* Nb₃Rh₃Co₂ (Pbam, No. 55): DFT-PBE magnetic moment per atom 0.10 μB per atom
* WNi (P4/mmm, No. 123), (001) plane strained biaxially by -3.6%, remaining dimensions unchanged: DFT-PBEsol frequency of the lowest Γ-point optical mode (negative values denote imaginary frequencies) 200.1 cm-1
* Zn₂SeTe (P3m1, No. 156), biaxially strained by -1.5% in the (112̄0) plane: Stillinger-Weber (force field) strain energy per atom 4.614 meV/atom, average in-plane normal stress (+ tensile, − compressive) -1.936 GPa
* GeSc₂Se₂Te₂ (I4̄m2, No. 119), biaxially strained by +1.6% in the (001) plane: DFT (r2SCAN) out-of-plane strain ε_⊥ for the (001) orientation -0.346 %
* Cu₂CoSn (Fm3̄m, No. 225): DFT-PBEsol volume per atom 13.3 Å3/atom
* Sc₃YIn₂N₆ (C2/m, No. 12): DFT (LDA) average distance from the Y site to its 6 nearest neighbors 2.294 Å
* TiCrN₂ (P4/mmm, No. 123), biaxially strained by -1.2% in the (110) plane: DFT-PBEsol volume per atom 8.8 Å3/atom
* HfTiO₄ (I4₁/a, No. 88): DFT-PBEsol volume per atom 10.4 Å3/atom
* BiSbSe₂Te (R3m, No. 160): DFT (LDA) volume per atom 27.8 Å3/atom
* Ba₂Au₃Sb₃O₈ (R32, No. 155), 5 GPa: DFT-PBE unit cell dimension a 8.937 Å, c 11.02 Å, calculated density 8.881 g/cc, mean NN distance 2.270 Å, maximum first-shell bond length around antimony 2.265 Å, ΔV/V -4.652 %
* RbTe2Se6 (R-3m), at 1 GPa: DFT (r2SCAN) ΔV/V -3.891 %
* Sn₂Ge₅Si (R3m, No. 160): PET-OMAD-S (machine-learned potential) formation energy from the elements 0.07 eV per atom